DFT results

With HSE06 on r2SCAN geometries, we obtain for an O atom (bonded to 1 In and 2 Zn; 2.16 Å from the defect) at an O vacancy (charge +2; the missing O was bonded to 1 In and 3 Zn; nearest metals Zn at 2.0 Å, Zn at 2.2 Å, Zn at 2.5 Å, In at 2.6 Å and In at 3.3 Å) in amorphous ternary oxide containing indium and zinc in a mole ratio of 1 to 5 (remark: such values missed their lab check; a learned potential made the glass) a quadrupole coupling C_Q of ¹⁷O of 5.57 MHz.
Calculations on an O atom (bonded to 2 In and 1 Ga at 1.84 to 2.21 Å) in a-InGaZnO (In:Ga:Zn = 2:3:1) (quenched, defect-free, sample ID 6) with LAK on r2SCAN geometries (remark: such values missed their lab check; a learned potential made the glass) yield a quadrupole coupling C_Q of ¹⁷O of 5.26 MHz.
Calculations on an O atom (bonded to 4 Ga; 3.27 Å from the defect) at an O vacancy (charge 0; the missing O was bonded to 3 Ga; nearest metals Ga at 1.6 Å, Ga at 1.7 Å, Ga at 2.3 Å, Ga at 3.2 Å and Ga at 3.3 Å) in amorphous ternary oxide containing gallium and zinc in a mole ratio of 5 to 1 with DFT (r2SCAN) (remark: such values missed their lab check; a learned potential made the glass; includes a lasting rearrangement of the glass) yield a quadrupole coupling C_Q of ¹⁷O of -2.59 MHz and a field-gradient asymmetry η of 0.72.
Calculations on an O atom (bonded to 3 In and 1 Ga; 3.95 Å from the defect) at an O vacancy with one H 4.0 Å away (charge -1; as H on metal; the missing O was bonded to 2 In and 2 Zn; the metals nearest to the vacant site are In at 1.3 Å, In at 1.7 Å, In at 2.8 Å, Zn at 3.8 Å and Ga at 3.8 Å) in a-InGaZnO (In:Ga:Zn = 3:1:2) with HSE06 on r2SCAN geometries (remark: such values missed their lab check; a learned potential made the glass; metals trap two of the electrons, and in HSE06 such forms are almost never as stable as charge +1) yield a quadrupole coupling C_Q of ¹⁷O of -1.99 MHz.